According to PBEsol, polar orthorhombic (Pca21) HfO2 with Te on 3.12% of the cation sites (stress-free, one quasi-random Hf31TeO64 cell, lowest unconstrained path found for polarization reversal in 32 formula units) (remark: not checked against measurements) has a ferroelectric switching barrier of 62.5 meV per formula unit. According to PBEsol ΔSCF on HSE06 geometries, a Si atom (bonded to 3 O at 1.60 to 1.65 Å and 1 Si at 2.37 Å; bonded to the added O; 0.6 Å into the Si from the interface) at a regular Si-Si bond with added H and OH (charge 0; 0.6 Å into the Si from the interface) in a stack of SiO2 on Si(001) (model 2) (remark: atoms' shifts narrowly missed their lab check; one small model of the interface; the frozen core made Si's shifts 12% too large in test molecules) has a change in the same atom's Si 2p binding energy on introducing the defect of 0.56 eV, a ΔEB^initial(Si 2p) vs. the same atom without the defect of 0.09 eV and a final-state (screening) contribution to the Si 2p binding energy shift relative to the same atom in the defect-free structure of 0.47 eV. According to r2SCAN, an O atom (bonded to 4 In; 2.55 Å from the defect) at an O vacancy holding two H (charge 0; as two H on metals; the missing O was bonded to 2 In, 1 Ga and 1 Zn; nearest metals Ga at 2.2 Å, Zn at 2.2 Å, In at 2.2 Å, In at 2.3 Å and In at 3.6 Å) in amorphous In-Ga-Zn-O (In:Ga:Zn = 10:1:1) (remark: such values missed their lab check; a learned potential made the glass) has a ¹⁷O quadrupole coupling constant (C_Q) of 2.07 MHz and an asymmetry parameter of the nuclear quadrupole interaction of 0.20. At the HSE06 on r2SCAN geometries level, a Ga atom (bonded to 4 O; 3.70 Å from the defect) at an O vacancy (charge 0; the missing O was bonded to 3 Ga; nearest metals Ga at 1.7 Å, Ga at 1.9 Å, Ga at 3.1 Å, Ga at 3.2 Å and Ga at 3.7 Å) in amorphous Ga2O3 (a-Ga2O3) (remark: such values missed their lab check; a learned potential made the glass; includes a lasting rearrangement of the glass; the sign means little, as η is near 1) shows a ⁷¹Ga quadrupolar coupling constant C_Q of 18.1 MHz. According to RPBE//rev-vdW-DF2, the reaction Ni(acac)2(g) + 2 SiH3N(CH3)2(g) → NiSi2(s) + 2 CH3C(O)CHCCH2(g) + 2 CH3NCH2(g) + 3 H2(g) + 2 H2O(g) (acac: acetylacetonate) (remark: this method missed its lab check, putting depositions too far uphill) has a ZPE-uncorrected reaction energy (electronic energies only) of 4.08 eV, a free energy change of the reaction at 200 °C, 1 bar of each gas of -0.74 eV, a free energy change of the reaction at 300 °C, 1 bar of each gas of -1.63 eV and a free energy change of the reaction at 400 °C, 1 bar of each gas of -2.52 eV. At the r2SCAN level, the point defect Zn_Zr in tetragonal ZrO2 shows a net atomic charge of Zn from Bader analysis, defect charge state +3 of 1.50 e, a net atomic charge of Zn from Bader analysis, defect charge state 0 of 1.41 e and a net atomic charge of Zn from Bader analysis, defect charge state -2 of 1.38 e. According to LAK on r2SCAN geometries, an In atom (neighbours O at 2.06, 2.08, 2.18 and 2.25 Å; nearest metal In at 3.05 Å; 1.88 Å from the defect) at an O vacancy (charge +1; the missing O was bonded to 2 In and 1 Ga; nearest metals In at 1.9 Å, In at 2.2 Å, Ga at 2.9 Å, Ga at 3.2 Å and Zn at 3.2 Å) in amorphous InGaZnO4 with a low mass density of 5.53 g cm⁻³ (remark: not checked against measurements; a learned potential made the glass; the isotropic part lacks core polarization; this form is never the stable one in HSE06) has an A_iso(¹¹⁵In) of 1562 MHz, a weakest principal hyperfine coupling to the indium-115 nucleus of 1485 MHz, a ¹¹⁵In A-tensor principal value (middle by absolute value) of 1490 MHz and a largest-magnitude principal value of the ¹¹⁵In hyperfine tensor of 1712 MHz. At the r2SCAN ΔSCF on r2SCAN+rVV10 geometries level, a surface Al atom (bonded to 3 N, and to Cl of the adsorbate; 0.1 Å above the adsorbate-free surface's top heavy atom) beside reacted MoO2Cl2 (split into ClMoO2 (on Al and N) and Cl (on Al)) on pristine AlN (10-10) facet (coverage = 1.08/nm2) (remark: its lab check passed, but had no case like this; its calibration, in a metal, may not carry over; other products may be lower) shows a binding energy Eb of the aluminum 2p3/2 level with respect to the vacuum level of the surface without adsorbates (calibrated to one measured line) of 77.48 eV. According to r2SCAN, off-center Cl on Al's site in AlCu [C2/m] (the 2d Al site, cell with β = 125°) has a relaxation volume in a 240-site supercell of 10.3 Å^3, a distance from the point-defect atom to the closest copper atom of 2.30 Å, a distance of the Cl defect atom from the centre of its site of 0.80 Å and a Bader charge on the Cl point-defect atom of -0.82 e. According to DD-PBE0 on HSE06 geometries, a H_i-H_i pair in B1 MgO (charge -1, spin 1/2, about D2h symmetry, nucleus: Mg with 6 O at 2.05 to 2.12 Å, 3.88 Å from the atom with the most spin, mean of 4 alike) (remark: this charge is never the stable one) has a ²⁵Mg quadrupolar coupling constant CQ of -1.89 MHz and a site spin magnetisation (Voronoi-cell integration) of 0.001 electrons. According to a collision-limit estimate on CCSD(T)//PBE0-D3(BJ), the gas-phase reaction WI → W + I (remark: not checked against measurements; a ground state's spin is unsure) has an upper-limit estimate of log10(k∞ / s⁻¹) at T = 200 °C of -16.3, an upper-limit estimate of log10(k∞ / s⁻¹) at T = 300 °C of -11.0 and an upper-limit estimate of log10(k∞ / s⁻¹) at T = 400 °C of -7.3. At the r2SCAN on r2SCAN+rVV10 geometries level, one N2 molecule in BPSG (Si28B6P4O75 model, Si:B:P = 14:3:2) (at the minimum-energy site of one simulation cell, centre 3.05 Å from the closest atom of the guest-free glass, closest contact N···O = 2.91 Å) (remark: not checked against measurements; the glass is a bond-switching model) shows a ΔE_sol (free gas → dissolved state, negative if exothermic) of 0.00 eV.